First-principles data

## TiIrRh [P2/c]
r²SCAN results
DOS within ~0.4 eV of EF: 0.644 states/eV per atom

## Hf₂NiCu₃Ga₂ [P3m1], neutral gallium monovacancy (V(Ga)) (next to 6 Cu), supercell size: 32 atoms
r2SCAN-L results
DOS within ~0.4 eV of EF: 0.485 states/eV per atom

## PuIn₃ [Pm3̄m]
GGA-PBEsol results
DOS within ~0.4 eV of EF: 1.558 states/eV per atom
maximum local spin moment: 5.210 Bohr magnetons

## ordered Sn₀.₃₇₅Ge₀.₆₂₅ [Fmm2]
BEEF-vdW results
DOS within ~0.4 eV of EF: 0.089 states/eV per atom

## PdAu₂Sn₃ [R3̄c], gallium dopant on a tin site (Ga(Sn)), 16.7% Ga-doped
v2-sregTM results
DOS within ~0.4 eV of EF: 0.366 states/eV per atom

## MgV₆P₄ [P6̄m2], antimony dopant on a phosphorus site (Sb(P)) (6-fold site), 1 out of 12
HSE results
DOS within ~0.4 eV of EF: 0.527 states/eV per atom

## Sc2Ge2Te5 [R3m]
OFR2 results
DOS within ~0.4 eV of EF: 0.196 states/eV per atom

## B11 TiAg [P4/nmm], W substituting for Ti, 1 in 16
MS-PBEl results
DOS within ~0.4 eV of EF: 0.641 states/eV per atom

## Ti₄O₅ [I4/m], selenium dopant on an oxygen site (Se(O)) (5-fold site), 1 out of 20
r2SCAN+D3(BJ) results
DOS within ~0.4 eV of EF: 0.459 states/eV per atom

## TaTi3C4 [Cmmm], neutral C vacancy (next to 1 Ta and 5 Ti), 48-atom cell
r2SCAN+SOC results
DOS within ~0.4 eV of EF: 0.224 states/eV per atom

## Mn₂Rh₉Ni [P4/mmm]
GGA-PBEsol results
remark: doubtful
DOS within ~0.4 eV of EF: 1.247 states/eV per atom
spin polarization near the Fermi level: 27.33 %
maximum local spin moment: 2.553 Bohr magnetons

## ZrCr₆Ge₆ [P6/mmm], neutral carbon interstitial defect (Cᵢ), supercell size: 39 atoms
HSE results
DOS within ~0.4 eV of EF: 0.438 states/eV per atom

## Sr₃AuIn₃Ge₂ [P31m], neutral indium-on-germanium antisite (In(Ge)), supercell size: 27 atoms
r²SCAN results
DOS within ~0.4 eV of EF: 0.289 states/eV per atom

## Ni₃Fe₂Co [P1]
BEEF-vdW results
DOS within ~0.4 eV of EF: 0.981 states/eV per atom
spin polarization near the Fermi level: -63.45 %
maximum local spin moment: 2.698 Bohr magnetons

## Mo₃Ru₅ [P6̄m2]
GGA-PBEsol results
DOS within ~0.4 eV of EF: 0.940 states/eV per atom

## Y₅S₇ [C2/m], bromine dopant on a sulfur site (Br(S)) (site 2 of 4), 1 out of 21
rev-vdW-DF2 results
DOS within ~0.4 eV of EF: 0.249 states/eV per atom

## Au4Sn3 [I-43d], Sb substituting for Sn, 1 in 12
TM results
DOS within ~0.4 eV of EF: 0.372 states/eV per atom

## Zr₂Ru₃In [P4/mmm], neutral indium-on-ruthenium antisite (In(Ru)) (next to 4 In, 6 Ru and 4 Zr), supercell size: 24 atoms
HSE results
DOS within ~0.4 eV of EF: 0.214 states/eV per atom

## TiNbGa₆ [P4/mmm]
AM05 results
DOS within ~0.4 eV of EF: 0.259 states/eV per atom

## Ni5GeSi [P4/mmm]
HSEsol results
DOS within ~0.4 eV of EF: 0.193 states/eV per atom

## CaIn₂SnTe₄ [P2/m], neutral calcium self-interstitial (Caᵢ), supercell size: 32 atoms
LDA results
DOS within ~0.4 eV of EF: 0.379 states/eV per atom

## La4Rh3 [I-43d]
mBEEF results
DOS within ~0.4 eV of EF: 0.558 states/eV per atom

## LaIrAl₂ [R3m], nickel dopant on an aluminum site (Ni(Al)) (site 2 of 2), 1 out of 16
r²SCAN results
DOS within ~0.4 eV of EF: 0.609 states/eV per atom

## CaCu₂Zn₉ [P6/mmm], aluminum dopant on a zinc site (Al(Zn)) (8-fold site), 1 out of 27
HSE results
DOS within ~0.4 eV of EF: 0.203 states/eV per atom